Computed values

Calculations on the SbTe3 (1 1 0) surface (space group P4/mmm, no. 123) with r2SCAN+rVV10 yield a work function of 4.52 eV.
Calculations on the (11-20) facet of HfCo3Al2 intermetallic (space group P-3m1, no. 164) with r2SCAN yield a work function of 4.44 eV.
With r2SCAN, we obtain for the half-Heusler ZnNiSb (1 0 0) surface (NSP calculation) a work function of 4.33 eV.
With r2SCAN, we obtain for the (015) surface of V5AlC2 (space group Immm) a work function of 3.75 eV.